At the r2SCAN+rVV10 level, EuCsCl₃ (space group Pnma, orthorhombic) shows a bulk modulus B_0 of 25 GPa.
At the DFT (r2SCAN) level, Heusler AlTiPd₂ shows a bulk modulus B_0 of 172 GPa.
According to DFT (r2SCAN), V₂LiO₄ spinel has a bulk modulus B_0 of 152 GPa.
At the DFT (PBE) level, HfCaLi₂F₈ (space group I4̄, tetragonal) shows a bulk modulus B_0 of 72 GPa.
At the DFT (r2SCAN) level, CuFeSrAs₂ (space group I4̄m2, tetragonal) shows a bulk modulus B_0 of 64 GPa.
According to DFT (r2SCAN), ZnAuNb (space group P6̄m2, hexagonal) has a bulk modulus B_0 of 168 GPa.
Experimentally, ZrB2 (P6/mmm) has a bulk modulus of 218 GPa. According to DFT (PBE), AlB2-type ZrB2 (space group P6/mmm) has a bulk modulus B_0 of 239 GPa.
According to DFT (r2SCAN), Y3Ni2 (space group Cmmm) (no spin) has a bulk modulus B_0 of 65 GPa.
According to r2SCAN+rVV10, AuSbTe (space group P6₃mc, hexagonal) (without spin polarization) has a bulk modulus B_0 of 74 GPa.
At the r2SCAN+rVV10 level, La3O3TeI (space group P4/nmm) shows a bulk modulus B_0 of 47 GPa.
At the DFT (r2SCAN) level, Os₉Ta₃Lu₄ (space group Pm3̄m, cubic) shows a bulk modulus B_0 of 225 GPa.
At the DFT (r2SCAN) level, Ir₂Ni₄MoW (space group P4/mmm, tetragonal) shows a bulk modulus B_0 of 290 GPa.